Simulation summary

Compound  Symmetry  Case  Functional  Remark  Result
titanium(III) nitride  Fm-3m  boron trapped by the titanium vacancy, B coordinated by 3 N  r2SCAN+rVV10 on rescaled r2SCAN geometries  not checked against measurements  vacancy trapping energy of interstitial boron neglecting zero-point energy (positive when trapping is favorable) 4.05 eV; energy released when the vacancy captures an interstitial B atom (positive if exothermic, with r²SCAN zero-point correction) 4.06 eV
copper dialuminide  I4/mcm  boron trapped by the aluminum vacancy, 4 Al and 4 Cu around the boron atom  PBEsol on rescaled r2SCAN geometries  not checked against measurements  vacancy trapping energy of interstitial boron neglecting zero-point energy (positive when trapping is favorable) 0.60 eV; energy released when the vacancy captures an interstitial B atom (positive if exothermic, with r²SCAN zero-point correction) 0.62 eV
titanium monosilicide  Pnma  boron trapped by the silicon vacancy, 2 Si and 7 Ti around the boron atom  PBEsol on rescaled r2SCAN geometries  not checked against measurements  vacancy trapping energy of interstitial boron neglecting zero-point energy (positive when trapping is favorable) 3.64 eV; energy released when the vacancy captures an interstitial B atom (positive if exothermic, with r²SCAN zero-point correction) 3.68 eV
CoAl  Pm-3m  B trapped at a vacancy of Co, B next to 8 Al and 6 Co  DFT-r2SCAN  not checked against measurements; run without spin, though r2SCAN would give the crystal moments  vacancy trapping energy of interstitial boron neglecting zero-point energy (positive when trapping is favorable) 1.46 eV; ZPE-corrected binding energy of interstitial boron to the vacancy (positive for attraction) 1.55 eV